Calculated properties

crystal	symmetry	functional	V/N [Å³/atom]
CaMgGe₂P₄	I-4	r2SCAN	23